r²SCAN+D3(BJ) predicts that Sc₂SiBr₂ in #12 has a volume of 24.3 Å^3/atom.
HSE gives the (11-20) surface plane of BaSrZn₂SiSn in #156 (8.9 Å slab) (remark: doubtful: this k-mesh is coarse for a metal) an electron affinity (EA) of 2.86 eV.
PET-OMat-S (machine-learned potential) predicts that MgLaAg₂ in #194 has an elastic constant C44 of 16.69 GPa, a Poisson's ratio from the Hill-averaged bulk and shear moduli of 0.356, an aggregate compressional wave velocity V_P of 3.469 km s⁻¹, a transverse elastic wave velocity in the polycrystal of 1.639 km s⁻¹ and a θ_D from the mean sound velocity of 189.3 K.
GGA-PBEsol predicts that Y₃Sc₅C₂N₂S₄ in #8 has a theoretical E_g of 0.00 eV.